## boundary diffusion of W in hcp Ru along the (10-13)[1-210] symmetric tilt boundary
r2SCAN results
remark: this method missed its lab check
W–V pair migration energy along [1-210] (Ru sites): 1.30 eV
W–V pair migration energy along [30-3-2] (Ru sites): 3.01 eV